At the r2SCAN meta-GGA level, Si as a dilute alloying solute in BCo (space group Pnma, no. 62) (remark: it replaces B; with a chemical potential of -0.57 eV for the replaced atom) shows an enthalpy of dissolution of the solute from its elemental form of 0.82 eV.

At the r2SCAN meta-GGA level, Zn as a dilute alloying solute in Pu2C3-type C3Y2 (remark: it replaces C; with a chemical potential of -0.32 eV for the replaced atom) shows an enthalpy of dissolution of the solute from its elemental form of 1.90 eV.

According to r2SCAN meta-GGA, Si as a dilute alloying solute in CuPZr4 (space group P4/mcc, no. 124) (remark: it replaces P; with a chemical potential of -3.6 eV for the replaced atom) has an enthalpy of dissolution of the solute from its elemental form of -2.72 eV.

At the r2SCAN meta-GGA level, Si as a dilute alloying solute in Ga4Mn (space group Im-3m, no. 229) (remark: it replaces Ga; with a chemical potential of -0.08 eV for the replaced atom) shows an enthalpy of dissolution of the solute from its elemental form of 0.39 eV.

At the r2SCAN meta-GGA level, a dilute calcium dopant on a magnesium site (CaMg) in hexagonal B2Mg (remark: with a chemical potential of -0.22 eV for the replaced atom) shows an enthalpy of dissolution of the solute from its elemental form of 0.11 eV.

According to r2SCAN meta-GGA, a dilute La solute in Fe3Si (space group Fm-3m) (remark: it replaces Fe; with a chemical potential of -0.13 eV for the replaced atom) has an enthalpy of dissolution of the solute from its elemental form of 4.03 eV.

According to r2SCAN meta-GGA, Ga as a dilute alloying solute in Sn3Y5 (space group P6_3/mcm, no. 193) (remark: it replaces Sn; with a chemical potential of -2.31 eV for the replaced atom) has an enthalpy of dissolution of the solute from its elemental form of -1.65 eV.

At the r2SCAN meta-GGA level, a dilute Ga solute in alpha-Ta5Si3 (space group I4/mcm) (remark: it replaces Si; with a chemical potential of -1.54 eV for the replaced atom) shows an enthalpy of dissolution of the solute from its elemental form of -1.08 eV.

At the r2SCAN meta-GGA level, Pd as a dilute alloying solute in fcc Cu (remark: it replaces Cu) shows an enthalpy of dissolution of the solute from its elemental form of -0.34 eV, an enthalpy of solution at saturation of 0.06 eV, a misfit volume ΔV of 4.0 Å³ per solute atom and a strongest impurity–vacancy binding energy (vacancy on a neighbouring site) of 0.02 eV.

At the r2SCAN meta-GGA level, Al as a dilute alloying solute in MnPt (space group P4/mmm, no. 123) (remark: it replaces Mn; with a chemical potential of -1.23 eV for the replaced atom) shows an enthalpy of dissolution of the solute from its elemental form of -1.61 eV.

According to r2SCAN meta-GGA, Ge as a dilute alloying solute in hexagonal close-packed Ru (remark: it replaces Ru) has an enthalpy of dissolution of the solute from its elemental form of 0.27 eV, an enthalpy of solution at saturation of 0.82 eV, a misfit volume ΔV of 1.0 Å³ per solute atom and a strongest impurity–vacancy binding energy (vacancy on a neighbouring site) of 0.45 eV.

At the r2SCAN meta-GGA level, a dilute Cu solute in V3CP (space group Cmcm) (remark: it replaces P; with a chemical potential of -1.99 eV for the replaced atom) shows an enthalpy of dissolution of the solute from its elemental form of 0.04 eV.

At the r2SCAN meta-GGA level, a dilute boron dopant on a germanium site (BGe) in Co2Ge2Sr (space group I4/mmm, no. 139) (remark: with a chemical potential of -0.37 eV for the replaced atom) shows an enthalpy of dissolution of the solute from its elemental form of 0.46 eV.

At the r2SCAN meta-GGA level, Te as a dilute alloying solute in Rh (space group Fm-3m, no. 225) (remark: it replaces Rh) shows an enthalpy of dissolution of the solute from its elemental form of 0.31 eV, an enthalpy of solution at saturation of 1.10 eV, a misfit volume ΔV of 6.1 Å³ per solute atom and a strongest impurity–vacancy binding energy (vacancy on a neighbouring site) of 0.47 eV.

At the r2SCAN meta-GGA level, Si as a dilute alloying solute in D03 Ta3W (remark: it replaces Ta; with a chemical potential of -0.01 eV for the replaced atom) shows an enthalpy of dissolution of the solute from its elemental form of -0.67 eV.

According to r2SCAN meta-GGA, a dilute Ga solute in CoFe2Se4 (space group C2/m) (remark: it replaces Fe; with a chemical potential of -0.56 eV for the replaced atom) has an enthalpy of dissolution of the solute from its elemental form of -0.51 eV.

According to r2SCAN meta-GGA, La as a dilute alloying solute in Be2Zr (space group P6/mmm, no. 191) (remark: it replaces Zr; with a chemical potential of 0.0 eV for the replaced atom) has an enthalpy of dissolution of the solute from its elemental form of 2.01 eV.

At the r2SCAN meta-GGA level, Al as a dilute alloying solute in ErMnNi4 (space group F-43m, no. 216) (remark: it replaces Mn; with a chemical potential of -0.41 eV for the replaced atom) shows an enthalpy of dissolution of the solute from its elemental form of -0.92 eV.

At the r2SCAN meta-GGA level, a dilute Al solute in NaLuPd6O8 (space group Pm-3) (remark: it replaces Pd; with a chemical potential of -0.17 eV for the replaced atom) shows an enthalpy of dissolution of the solute from its elemental form of -4.36 eV.

At the r2SCAN meta-GGA level, a dilute boron dopant on a silicon site (BSi) in FeB-type SiZr (remark: with a chemical potential of -1.24 eV for the replaced atom) shows an enthalpy of dissolution of the solute from its elemental form of -0.30 eV.

According to r2SCAN meta-GGA, a dilute W solute in rock-salt HfN (space group Fm-3m) (remark: it replaces Hf; with a chemical potential of -1.16 eV for the replaced atom) has an enthalpy of dissolution of the solute from its elemental form of 2.55 eV.

At the r2SCAN meta-GGA level, a dilute boron dopant on a silicon site (BSi) in NiPdSi2 (space group P2_1/m, no. 11) (remark: with a chemical potential of -0.09 eV for the replaced atom) shows an enthalpy of dissolution of the solute from its elemental form of 1.38 eV.

According to r2SCAN meta-GGA, a dilute boron dopant on a germanium site (BGe) in L12 Fe3Ge (remark: with a chemical potential of -0.2 eV for the replaced atom) has an enthalpy of dissolution of the solute from its elemental form of 1.16 eV.

At the r2SCAN meta-GGA level, a dilute Nb solute in Ni2Ta9S6 (space group P-62m) (remark: it replaces Ta; with a chemical potential of -0.3 eV for the replaced atom) shows an enthalpy of dissolution of the solute from its elemental form of -0.48 eV.